Simulation summary

Formula & Space group & Theory & Remark & Energy of mixing from CoFe and CoAl in the Pm-3m structure [meV/atom] \\
\hline
Co2AlFe & P4/mmm & DFT-r2SCAN & doubtful: it includes the strain energy of another functional's geometry & 11.26 \\
Co$_{3}$AlFe$_{2}$ & P$\bar{3}$m1, #164 & DFT-PBE & doubtful: it includes the strain energy of another functional's geometry & -12.60 \\